Calculated properties

O3-type CrNaS$_2$ [R$\bar{3}$m, no. 166] was studied in r2SCAN, where its m$_h$* along the heaviest direction equals 8.52 m_e, its energy separation to the next band at the valence band maximum equals 0.08 eV, its minimum energy separation to the next conduction band for states near the CBM equals 0.71 eV and its minimum energy spacing between the highest and second-highest valence bands near the band edge equals 0.00 eV.
hexagonal Li$_3$Sb [P6$_3$/mmc, no. 194] was studied in r2SCAN, where its calculated Kane energy parameter of the lowest vertical band-to-band transition equals 1.77 eV and its calculated blueshift of the optical absorption onset from the electronic band gap equals 1.47 eV.
Within r2SCAN+rVV10, NbO2Br [Ama2] is found to have a formation enthalpy of -2.38 eV per atom.
Within r2SCAN+rVV10, SnCs$_2$ICl$_3$ [Cm, no. 8] is found to have a net magnetic moment μ of 0.00 Bohr magnetons per atom.